First-principles data

Calculations on a surface Cu atom (bonded to O; 1.1 Å below the adsorbate-free surface's top heavy atom; one of 4 alike) beside reacted SiHMe3 (split into C3H9Si (on O) and OH (with O from the slab, with no bond to the surface)) on bare Cu2O(111) (coverage 0.81 per nm²) with r²SCAN ΔSCF on r²SCAN+rVV10 geometries (remark: its lab check passed, but had no case like this; another termination may be more stable; the surface is metastable, as it has a lower form; includes a rearrangement of the slab; other products may be lower; less sure for a transition metal in a compound) yield a core-level Cu 2p3/2 binding-energy shift (relative to the substrate's own line) of 0.19 eV, an initial-state part of the Cu 2p3/2 shift (relative to the substrate's own line) of 0.10 eV and a final-state (screening) part of the Cu 2p3/2 shift (relative to the substrate's own line) of 0.09 eV.